DFT results

LuKSe2 (P-3m1, no. 164), +2% biaxial strain in the (10-10) plane | DFT (PBEsol) (remark: without LO-TO splitting) | highest phonon wavenumber at q = 0 (without LO–TO splitting): 179 1/cm
LiCdPTe4 (I-4), -2.4% uniaxial strain along [110] | optB88-vdW (remark: without LO-TO splitting) | highest phonon wavenumber at q = 0 (without LO–TO splitting): 332 1/cm
SiH3Br (Cmc21), at 1 GPa | MACE-MPA-0+D3(BJ) (machine-learned potential) (remark: without LO-TO splitting) | highest phonon wavenumber at q = 0 (without LO–TO splitting): 2201 1/cm
Zn2Pt2LaBa (P-3m1, no. 164) | DFT (r2SCAN) (remark: without LO-TO splitting) | highest phonon wavenumber at q = 0 (without LO–TO splitting): 178 1/cm
PbFe6Si (P4/mmm, no. 123) | DFT (PBEsol) (remark: without LO-TO splitting) | highest phonon wavenumber at q = 0 (without LO–TO splitting): 338 1/cm
Mg4KSb3 (R-3m, no. 166), +3% biaxial strain in the (0001) plane | hybrid DFT (HSE06) (remark: without LO-TO splitting) | highest phonon wavenumber at q = 0 (without LO–TO splitting): 306 1/cm
Ba3GaO (Pm-3m) | DFT (LDA) (remark: without LO-TO splitting) | highest phonon wavenumber at q = 0 (without LO–TO splitting): 191 1/cm
MgZrSc2 (Pmmm, no. 47) | PET-OMat-S (machine-learned potential) (remark: without LO-TO splitting) | highest phonon wavenumber at q = 0 (without LO–TO splitting): 223 1/cm
PtSSe (P3m1, no. 156), at 6 GPa | rVV10 (remark: without LO-TO splitting) | highest phonon wavenumber at q = 0 (without LO–TO splitting): 318 1/cm
SnRh5 (Cmmm, no. 65) | HSE12 (remark: without LO-TO splitting) | highest phonon wavenumber at q = 0 (without LO–TO splitting): 236 1/cm
ordered ZnZr0.5Ti0.5O3 (R3, no. 146) | DFT (PBEsol) (remark: without LO-TO splitting) | highest phonon wavenumber at q = 0 (without LO–TO splitting): 743 1/cm
AlTi2C (R-3m, no. 166), -0.5% biaxial strain in the (11-20) plane | PET-OMat-S (machine-learned potential) (remark: without LO-TO splitting) | highest phonon wavenumber at q = 0 (without LO–TO splitting): 658 1/cm
Ga3SbNAs3 (Amm2, no. 38), on the lattice of Ga3AlNAs3 | DFT (PBEsol) (remark: without LO-TO splitting) | highest phonon wavenumber at q = 0 (without LO–TO splitting): 527 1/cm
Mo5V3 (P4/mmm, no. 123), -1.5% biaxial strain in the (001) plane | DFT (r2SCAN) (remark: without LO-TO splitting) | highest phonon wavenumber at q = 0 (without LO–TO splitting): 312 1/cm
AgBiO3 (C2/m) | PET-OMAD-S (machine-learned potential) (remark: without LO-TO splitting) | highest phonon wavenumber at q = 0 (without LO–TO splitting): 506 1/cm
NbHfAsP (P-6m2, no. 187) | MACE-MPA-0 (machine-learned potential) (remark: without LO-TO splitting) | highest phonon wavenumber at q = 0 (without LO–TO splitting): 356 1/cm